First-principles data

Ni₂₀Mg₃B₆ [Fm-3m, #225]
functional: r2SCAN
DOS at EF: 0.46 per eV per atom